Task: estimate the PBE0-D3(BJ)/SMD//B3LYP-D4 result for Ga–As bond cleavage in Ga(OH)$_2$(H$_2$O)-AsH$_2$ (a cluster model of GaAs) by HF in aqueous solution (6 additional explicit water molecules, 1 M etchant, pathway in which the metal first binds the incoming group) (remark: this method missed its lab check; the change with temperature is unreliable; the metal has fewer neighbors than in many solids, so may react far more easily than its film; the metal may hold too few waters; ωB97M-V's barriers on metals are below measured ones).
Answer: per-bond log10 TST rate (rate in s⁻¹) for 1 M etchant at T = 80 °C 2.7

Task: estimate the rev-vdW-DF2 result for H$_2$ on the Al-terminated (100) surface of NiAl.
Answer: d_H–H of the adsorbed species 0.75 Å

Q: What does r2SCAN on r2SCAN+rVV10 geometries give for a surface Hf atom (bonded to 6 O; 1.7 Å below the adsorbate-free surface's top heavy atom; one of 3 alike) beside reacted SiH2 (turned into H3OSi (with OH from the slab, on O)) on amorphous HfO2 with 6.7 OH per nm² (coverage 0.84 per nm²) (remark: one small patch, and a learned potential made the glass; other products may be lower; less sure, as electrons probably drifted into a level that the hole pulls down)?
A: The Bader charge on core-ionised Hf, counting the hole's positive charge is 2.05 e.

Task: estimate the r2SCAN+rVV10//rev-vdW-DF2 result for (CH₃)₂NNH₂* → CH₃N(CH₂)NH₂* + H* on Ru(0001) with 1.9 chd per nm² (1.59 nm² cell, chd: 1,3-cyclohexadiene) (remark: the same calculation in rev-vdW-DF2 missed its lab check on clean surfaces' barriers).
Answer: activation energy from the adsorbed reactant 0.56 eV

Task: estimate the HSE result for Ir on Zn's site in wurtzite ZnO in P63mc (net spin 0 μB at charge +3 and 1 μB at charge +2) (remark: from an extrapolated curve; such barriers missed their lab check, and real ones can be far lower).
Answer: height of the crossing point above the initial-state minimum in the configuration coordinate diagram, electron capture at q = +3 0.08 eV

Task: estimate the PW6B95-D3(BJ)//ωB97X-D3(BJ) result for the gas-phase protolysis AlH(CH3)Cl + H2 → AlH2Cl + CH4 (remark: the same calculation in ωB97M-V missed its lab check on activation energies).
Answer: activation enthalpy at 298 K relative to the separated reactants on the singlet surface 120.2 kJ/mol

Q: What does HSE06 on r2SCAN geometries give for a Ga atom (bonded to 4 O; to 5 O without the defect; 1.95 Å from the defect) at an O vacancy (charge +2; the missing O was bonded to 1 In and 2 Ga; nearest metals Ga at 2.0 Å, In at 2.6 Å, Zn at 2.8 Å, Ga at 2.8 Å and Ga at 3.2 Å) in amorphous InGaZnO4 of low density (5.24 g/cm³) (remark: such values missed their lab check; a learned potential made the glass; includes a lasting rearrangement of the glass)?
A: The gallium-71 quadrupolar coupling C_Q is 9.3 MHz.

Task: estimate the HSE06 at r2SCAN's lattice result for a defect pair of a Sc substitutional on Si and O in an interstitial position in 4H-silicon carbide (4H polytype, charge +1, C1 but nearly Cs symmetry, local vibrational mode: the highest of 2, mainly a stretch of C-O) (remark: the ground state's spin is unsure).
Answer: harmonic wavenumber ν̃ 1259 cm-1

Task: estimate the r2SCAN+rVV10 with HSE06 band edges result for Pt in an interstitial position in wurtzite cadmium sulphide (remark: a lower state may be missing; such peaks were too low in GaN).
Answer: emission peak energy for radiative electron capture in charge state +1 1.05 eV

Task: estimate the rev-vdW-DF2 result for CH3C(C)NH adsorbed on Pt(111) (remark: this method missed its lab check).
Answer: ΔE$_f$ (vs. CH$_4$(g), NH$_3$(g), H$_2$(g)) 2.92 eV

Task: estimate the r²SCAN result for the recoil ejection of Ge from the surface of (100) face of Si$_{0.5}$Ge$_{0.5}$ with a dimer reconstruction of 2×1 periodicity and one chemisorbed hydrogen per dimer atom (0 K, 1.22 nm² cell, Ge kicked outward along the normal, 3 Ge-Ge and 1 Ge-Si bonds to the surface, 2.66 Å below the topmost atom) (remark: not checked against measurements).
Answer: E$_{removal}$ (neutral Ge to infinite separation, unrelaxed) 7.79 eV

Q: What does r²SCAN give for vacant O site near the boundary between non-crystalline La$_2$O$_3$ and non-crystalline HfO$_2$ (5.4 Å from interface 1 in a-HfO$_2$, coordinated by 3 Hf) (remark: one site in one model; a metastable level in HSE06; the glass itself may hold the carrier; the carrier is trapped on other atoms nearby; the same calculation in HSE06 missed its lab check)?
A: The (0/-1) charge transition level above the VBM of amorphous La$_2$O$_3$ is 3.72 eV and the (-1/-2) charge transition level above the VBM of amorphous La$_2$O$_3$ is 3.16 eV.

Task: estimate the r2SCAN on r2SCAN+rVV10 geometries result for a surface Ta atom (bonded to 5 N, and to C of the adsorbate; 0.5 Å below the adsorbate-free surface's top heavy atom; one of 2 alike) beside intact adsorbed C2H4 on clean, distorted cubic TaN(100) surface (adsorbed at a surface density of 0.65 × 10¹⁴ per cm²) (remark: the thin slab distorts; the surface is metastable, as it has a lower form).
Answer: net Bader charge of the tantalum atom in the ground state 1.95 e and Bader charge on core-ionised Ta, counting the hole's positive charge 1.42 e

Q: What does r2SCAN with half a core hole give for an O atom (neighbours Zn at 1.86 Å (which has 3 O), In at 2.15 Å (6 O), In at 2.17 Å (6 O), In at 2.31 Å (5 O); 2.54 Å from the defect) at an O vacancy (charge 0; the missing O was bonded to 2 In, 1 Ga and 1 Zn; nearest metals Ga at 1.7 Å, In at 2.1 Å, In at 2.4 Å, Zn at 2.7 Å and Zn at 2.9 Å) in amorphous In-Ga-Zn oxide (In:Ga:Zn = 2:1:3) (1 eV broadening, energy scale calibrated to ZnO's measured peak) (remark: not checked against measurements; a learned potential made the glass; it may ionize in a larger cell)?
A: The oxygen K-edge photoabsorption cross section at peak 1 of 3 is 1.34 Mb, the peak absorption cross section at the oxygen K edge (2nd peak out of 3) is 0.74 Mb and the oxygen K-edge X-ray absorption cross section at peak 3 of 3 is 0.73 Mb.

Task: estimate the r²SCAN result for an O atom (bonded to 1 In and 2 Ga; 3.38 Å from the defect) at an O vacancy (charge +2; the missing O was bonded to 2 Ga; nearest metals Ga at 1.6 Å, Ga at 2.7 Å, Zn at 2.8 Å, Ga at 3.1 Å and In at 3.5 Å) in amorphous 1:3:2 indium-gallium-zinc oxide (remark: not checked against measurements; a learned potential made the glass; includes a lasting rearrangement of the glass; without the cell's charged background, about 0.2 eV higher per unit of positive charge; with the core hole its sign may differ).
Answer: O 1s BE shift (initial state only) vs. mean O BE of the defect-free film -0.13 eV and initial-state oxygen 1s core-electron binding energy minus that of the same atom without the defect -0.13 eV

Q: What does r²SCAN give for Ga at the Σ5 (310)/[001] symmetric tilt GB in body-centred cubic Mo (lowest-energy interstitial site, one solute atom per 0.78 nm²) (remark: this method missed its lab check)?
A: The impurity segregation energy with respect to the substitutional position in bulk Mo (negative = attractive) is 0.91 eV.